Within r2SCAN, the (100) surface of calcium ferrite-type CaAl2O4 [Pnma] is found to have a surface energy of 1.45 J/m². Within r2SCAN+rVV10, the (010) surface of Na-Pb-Bi compound Na4PbBi3 [Pmma] is found to have a surface energy of 0.50 J/m². Within r2SCAN, the (111) surface of Rb-Pt-Sn compound RbPt4Sn12 [Im-3] is found to have a surface energy of 0.71 J/m². The (11-21) surface of CaCu5-type SrCu5 [P6/mmm] was studied in r2SCAN, where its surface energy equals 1.09 J/m².